According to r2SCAN, the (100) surface of Re3Ru [Imm2] (5.5 Å film) has a surface energy of 3.46 J/m². According to HSE06, an iodine dopant on a selenium site (site 1 of 2) in ordered PbS0.25Se0.75 [No. 65] (sublattice concentration 1/12) has a theoretical gap between filled and empty levels of 0.000 eV. According to PBEsol+DMFT, Ti3Se5Te [No. 157] has a largest lasting moment of a d shell in the paramagnet of 0.069 μB, a largest instantaneous moment of a d shell of 1.483 μB and a mass enhancement of the quasiparticles of 1.113. According to PBEsol, the (10-10) surface plane of Ru3Ir intermetallic [No. 194] (film thickness 9.3 Å) has a surface energy of 3.42 J/m².